Computed values

Compound; Space group; System; Functional; Remark; Result; experiment
CsCrVCl6; P312; -; DFT-PBEsol; -; volume 28.8 Å³ per atom; -
PdNb2S6; C2/m, No. 12; tungsten substituting for niobium, substitution level 1/6; HISS; -; density of states within about 0.4 eV of the Fermi level 0.108 states/eV per atom; -
ZrWN2; P-6; -; TPSS; -; density of states within about 0.4 eV of the Fermi level 0.170 states/eV per atom; -
SnGe3Se3Te; Cm, No. 8; -; rSCAN; doubtful; mean electron mass 0.24 electron masses; -
Ba2MgAu6Al; -; (11-20) film, about 10 Å thick (on the ordered crystal's own axes), with Ag for the outermost Au; DFT-HSE06; -; density of states within about 0.2 eV of the Fermi level 0.386 states/eV per atom; -
(0001)-oriented TiTa6Nb2 surface; P-3m1, No. 164; d_slab = 17.0 Å; DFT-r2SCAN; -; work function 3.83 eV; -
Y3Co2Al9; Immm, No. 71; neutral carbon in an interstitial position, pure-element reservoirs, 28-atom supercell; TM; doubtful: it includes the strain energy of another functional's geometry; defect formation energy 0.27 eV; -
Cr2B; I4/mcm; (101) surface, 6.5 Å film; DFT-HSE06; -; work function 4.11 eV; Cr2B (phase not stated): work function = 2.58 eV (298 K)
AuGaS2; R-3m; (11-20) surface, 3.6 Å film; DFT-HSE06; -; surface energy 0.02 J/m²; -
NaAgIn2Te4; I-42m, No. 121; -; DFT-HSE06; -; calculated band gap 1.06 eV; -
Ir3Fe3Ni; Cmcm, No. 63; -; DFT-PBEsol; not the ground state; "density of states within about 0.4 eV of the Fermi level 1.237 states/eV per atom; spin polarisation near the Fermi level 3.11 %; shear modulus (Hill average) 139.8 GPa; Young's modulus (Hill average) 350.7 GPa; largest spin moment on one atom 2.164 μB; energy of mixing from Ir3Ni4 and Ir3Fe4 in the I4/mmm structure -23.26 meV/atom"; -
monoclinic Cu2SiS3; -; tin substituting for silicon, substitution level 1/6; DFT-PBEsol; -; substitution energy 0.94 eV; -
Ba2Zr6O13; C2/m, No. 12; neutral lithium in an interstitial position, 42-atom simulation cell; DFT-PBEsol; -; density of states within about 0.4 eV of the Fermi level 0.239 states/eV per atom; -
Fe3Co3Ni2; Fmmm, No. 69; -; DFT-PBEsol; -; energy of formation -0.01 eV per atom; -
Zr2Ti3V3N4; Pm; C substituting for N (next to 2 Ti and 4 V), 1 in 8; DFT-PBEsol; -; density of states within about 0.4 eV of the Fermi level 0.631 states/eV per atom; -
TaNbSnO6; Cm, No. 8; -; DFT-r2SCAN; doubtful: the cell and its end members may not have kept one structure; energy of mixing from Ta2SnO6 and Nb2SnO6 in the C2/m structure -6.324 meV/atom; -